Task: estimate the LAK on r2SCAN geometries result for an O atom (neighbours Zn at 1.93 Å (which has 3 O), Zn at 1.97 Å (4 O), In at 2.11 Å (5 O), Zn at 2.26 Å (4 O); 3.2 Å from the defect) at interstitial H (charge -1; as H on metal; nearest metals Zn at 1.7 Å, Zn at 1.8 Å, In at 3.1 Å, In at 3.4 Å and Zn at 3.7 Å) in InGaZnO₄ (amorphous, low density, 5.24 g/cm³) (remark: such values missed their lab check; a learned potential made the glass; the structure isn't a minimum in HSE06; usually not the lowest form at this charge; includes a lasting rearrangement of the glass).
Answer: nuclear quadrupole coupling constant C_Q of ¹⁷O -2.25 MHz and asymmetry parameter η of the electric field gradient tensor 0.74